Simulation summary

| compound | space group | system | theory | remark | result |
|---|---|---|---|---|---|
| ZnSe | P63/mmc | - | r2SCAN | doubtful | N(E) within ~0.2 eV of EF 0.032 states/eV per atom |
| PtRh | P-3m1 | - | PBEsol | - | N(E) within ~0.2 eV of EF 1.759 states/eV per atom; average vF 3.294 10⁵ m/s; Drude plasma energy ħω_p averaged over directions 7.109 eV; bare in-plane plasma frequency ωp,ab 7.365 eV; ωp ∥ c 6.569 eV; (ρλ)_avg over directions 4.697 10⁻¹⁶ Ω m² |
| B1 HfN | - | (110) biaxial strain, ε = -3.6% | PBE+SOC | - | N(E) within ~0.2 eV of EF 0.276 states/eV per atom; average vF 11.28 10⁵ m/s |
| D022 NbPd3 | I4/mmm | under +1.2% shear between [001] and [110] | r2SCAN | - | N(E) within ~0.2 eV of EF 0.451 states/eV per atom; average vF 4.763 10⁵ m/s; strain energy 0.776 meV/atom; shear stress τ 1.359 GPa |